First-principles data

Formula	Space group	System	Functional	Remark	Result
inverse spinel dimagnesium titanate	Imma	neutral magnesium on the titanium site, 28-atom host supercell	r²SCAN	-	calculated widest gap near the Fermi level 2.766 eV; calculated gap between filled and empty levels 0.000 eV
Ta4V2Si5	C2/c	Sb substituting for Si (next to 3 Si, 5 Ta and 2 V), 1 in 20	r2SCAN+SOC	-	density of states within about 0.4 eV of the Fermi level 0.529 states/eV per atom
MnInF3	C2/m	(100) surface plane, 21.6 Å thin film	HSE06	not the ground state; doubtful: two programs disagree under PBEsol	calculated band gap 3.3 eV
Ti8Ta6Al	R-3	(10-11) surface, 11.8 Å film	r²SCAN	-	work function 3.5 eV
scheelite-type RbO4I	-	(001) surface plane, 9.7 Å thin film	BLYP	-	electron affinity 4.6 eV
GaAlNi8V2	P-1	-	BEEF-vdW	-	density of states within about 0.4 eV of the Fermi level 0.905 states/eV per atom; energy of mixing from VNi4Al and VNi4Ga in the C2/m structure -1.357 meV/atom
CaSeO3	P21/c	Sb substituting for Se, 1 in 8	HISS	-	calculated widest gap near the Fermi level 3.504 eV; calculated gap between filled and empty levels 2.272 eV; net spin moment of the cell 1 μB; largest spin moment on one atom 0.165 μB
Pd3V2	Cmcm	(110) surface plane, 8.9 Å thin film	PBEsol	-	density of states within about 0.2 eV of the Fermi level 1.365 states/eV per atom